DFT results

Task: estimate the PBEsol on HSE06 geometries result for Cl on C's site next to Mg on Si's site in 4H-SiC in P63mc (4H polytype, charge 0, spin 1/2, on the hexagonal site of C and the quasi-cubic site of Si, about C1 symmetry, nucleus: Si with 4 C at 1.88 to 1.89 Å and 1 Si at 2.61 Å, 2.61 Å from the atom with the most spin).
Answer: net spin on the atom (in its Voronoi cell) 0.050 electrons

Task: estimate the rev-vdW-DF2 on r²SCAN+rVV10 geometries result for one N atom on free-standing monolayer 1H-WS2 with a double S vacancy spanning both faces at minimum separation (at the top of the permeation barrier) (remark: bonds of the sheet break open).
Answer: net spin moment 1 μB

Q: What does r²SCAN molecular dynamics give for one impact of a neutral 25 eV Ar atom on hydroxylated monoclinic HfO2(-111), with 2.3 terminal OH and 2.3 bridging OH per nm², after 3.1 exchanges per nm² of OH for Cl (incident along the normal, on a line that passes 0.33 Å from Hf 1.4 Å below the top and 1.66 Å from O 0.9 Å below the top, slab at 0 K) (remark: one trajectory, not a mean)?
A: The greatest recoil energy of any of the slab's Hf atoms is 9.77 eV, the greatest recoil energy of any of the slab's H atoms is 0.07 eV and the greatest recoil energy of any of the slab's Cl atoms is 0.19 eV.

Task: estimate the PBEsol result for In substituting for Al at the Σ5 (310)[001] symmetric tilt grain boundary in θ-CuAl2 (one solute atom per 0.91 nm²) (remark: not checked against measurements).
Answer: Rice-Wang change in the work of separation per solute atom (negative if embrittling) (solute left where the cleavage finds it) -0.29 eV

Task: estimate the r²SCAN result for Th at the Σ5 (210)[001] symmetric tilt grain boundary in fcc Ir (substituting for Ir 1.2 Å from the boundary plane, one solute atom per 0.83 nm²) (remark: this method missed its lab check).
Answer: segregation energy from a substitutional site in bulk Ir (negative if bound) -1.41 eV

Q: What does rev-vdW-DF2 give for the band of the skeletal bend at CH bonded to two C and Ru (mixed with the bend of CH bonded to two C and Ru; skeletal bend at Ru bonded to five C and two O; the higher in wavenumber of 2 such; one mode per cell) at the reacting site before the step O-Ru(C5H5)* + H2O → O-Ru(OH)* + CpH (earlier: RuCp2 binds at O-H and loses Cp as CpH) on α-cristobalite SiO2(101) with 4.9 single silanols per nm² (1.6 nm² cell) (remark: not checked against measurements)?
A: The infrared intensity (per cell, field normal to the surface) is 1.3 km/mol.

Q: What does HSE06+rVV10 on r²SCAN+rVV10 geometries give for an isolated In atom on suspended defect-free single-layer h-BN, strained 2% biaxially in tension (as-landed position, N_sheet = 72 with PBC)?
A: The highest filled level relative to the vacuum (on the atom's side) is -3.12 eV and the lowest empty level relative to the vacuum (on the atom's side) is -2.22 eV.

Task: estimate the r²SCAN+rVV10//rev-vdW-DF2 result for the reaction HF* → F* + H* on Ru/Si-terminated CsCl-type RuSi(110) precovered with 14.4 F per nm² (0.97 nm² cell) (remark: the same calculation in rev-vdW-DF2 missed its lab check on clean surfaces' barriers; the layer has a lower arrangement that the search missed; the surface itself rearranges; counts from the reactant's rearranged layer; the search may have missed a lower arrangement of the layer; may include a further rebuilding of the surface; the layer is metastable; it binds differently on the clean surface).
Answer: energy of the transition state less that on the clean surface, both relative to the gas 0.59 eV

Q: What does LAK on r²SCAN geometries give for a hydroxyl's O at interstitial H (charge +1) in amorphous In-Ga-Zn oxide (In:Ga:Zn = 1:1:2) (remark: such values missed their lab check; a learned potential made the glass; some sites include a lasting rearrangement of the glass)?
A: The size of the quadrupole coupling C_Q of ¹⁷O (mean over 34 sites) is 5.70 MHz, the size of the quadrupole coupling C_Q of ¹⁷O (lowest of 34 sites) is 3.02 MHz, the size of the quadrupole coupling C_Q of ¹⁷O (highest of 34 sites) is 7.35 MHz, the scatter (1σ) of the size of the quadrupole coupling C_Q of ¹⁷O (over 34 sites) is 1.12 MHz and the size of the quadrupole coupling C_Q of ¹⁷O (mean over the 7 sites where it's bonded to 2 In and 1 Zn) is 5.71 MHz.

Q: What does RPBE give for indium at the coincidence-lattice interface of molybdenum (110) with the nitrogen-terminated (111) face of TiN (one solute atom per 0.98 nm², with TiN strained 0.2% and -2.7% to fit a 14:13 surface-cell match at 0.8° rotation) (remark: not checked against measurements; an idealized interface, with no sites tried inside the TiN)?
A: The segregation energy from a substitutional site in bulk Mo (negative if bound) (most stable site) is -0.40 eV.

Task: estimate the LAK on r²SCAN geometries result for a Zn atom (neighbours O at 1.95, 1.96 and 2.02 Å; H at 1.62 Å; nearest metal Zn at 2.65 Å; 1.62 Å from the defect) at an O vacancy holding one H (charge -1; as H on metal; the missing O was bonded to 3 Zn; nearest metals Zn at 1.7 Å, Zn at 1.7 Å, Zn at 2.8 Å, Zn at 3.1 Å and In at 3.1 Å) in amorphous In-Zn oxide (In:Zn = 1:2) (remark: such values missed their lab check; a learned potential made the glass; it may ionize in a larger cell; metals trap two of the electrons, and in HSE06 such forms are almost never as stable as charge +1; includes a lasting rearrangement of the glass).
Answer: quadrupole coupling C_Q of ⁶⁷Zn 19.0 MHz and field-gradient asymmetry η 0.78

Task: estimate the r²SCAN result for a Ga atom (bonded to 4 O; 3.80 Å from the defect) at an O vacancy (charge 0; the missing O was bonded to 1 Ga and 3 Zn; nearest metals Ga at 1.5 Å, Zn at 1.6 Å, Zn at 2.7 Å, Zn at 2.8 Å and Zn at 3.1 Å) in amorphous Ga-Zn oxide (Ga:Zn = 1:5) (remark: not checked against measurements; a learned potential made the glass; with the core hole its sign may differ).
Answer: initial-state Ga 1s binding-energy shift (relative to its element's mean in the defect-free film) 0.45 eV and initial-state Ga 1s binding-energy shift (relative to the same atom without the defect) -0.01 eV

Task: estimate the HSE06 result for a-In-Ga-Sn-O (In:Ga:Sn = 4:1:1) containing an H_i defect (sample mean, E_F at the conduction-band edge, referenced to ½H2) (remark: a learned potential made the glass; the activation energy is too high, to judge by measurements on In-Ga-Zn oxides).
Answer: lowest formation energy plus long-range migration barrier (charge +1) -0.15 eV

Task: estimate the r²SCAN result for an In atom (neighbours O at 2.13, 2.15, 2.16, 2.19, 2.20 and 2.26 Å; nearest metal Zn at 2.90 Å; 5.13 Å from the defect) at an O vacancy with one H 3.8 Å away (charge 0; as H on metal; the missing O was bonded to 1 In and 2 Ga; the metals nearest to the vacant site are In at 1.5 Å, Ga at 1.8 Å, Zn at 2.3 Å, Ga at 2.8 Å and Zn at 3.7 Å) in amorphous In-Ga-Zn-O (In:Ga:Zn = 1:2:1) (remark: a learned potential made the glass; this form is never the stable one in HSE06).
Answer: net s spin on the atom (in its PAW sphere) 0.001 electrons, net p spin on the atom (in its PAW sphere) 0.001 electrons and net d spin on the atom (in its PAW sphere) 0.001 electrons

Q: What does optB88-vdW//rev-vdW-DF2 give for AlH2(iPr-amd) adsorbed on Al-terminated NiAl(100) (iPr-amd: N,N'-diisopropylacetamidinate) (remark: the same calculation in rev-vdW-DF2 missed its lab check on binding energies; some starts fell apart, so it may be short-lived)?
A: The harmonic free energy of adsorption at 10 Pa (200 °C) is -1.53 eV, the harmonic free energy of adsorption at 10 Pa (300 °C) is -1.18 eV and the harmonic free energy of adsorption at 10 Pa (400 °C) is -0.84 eV.

Q: What does r²SCAN give for an O atom (bonded to 2 In and 1 Ga; 2.72 Å from the defect) at an O vacancy holding two H (charge +2; as one H on metal and a hydroxyl; the missing O was bonded to 2 In and 1 Ga; nearest metals Ga at 1.8 Å, In at 2.3 Å, In at 2.9 Å, In at 3.7 Å and Ga at 3.7 Å) in a-In-Ga-O (cation ratio In:Ga = 1:1) (remark: not checked against measurements; a learned potential made the glass; without the cell's charged background, about 0.2 eV higher per unit of positive charge; with the core hole its sign may differ)?
A: The initial-state O 1s binding-energy shift (relative to its element's mean in the defect-free film) is -0.19 eV and the initial-state O 1s binding-energy shift (relative to the same atom without the defect) is 0.13 eV.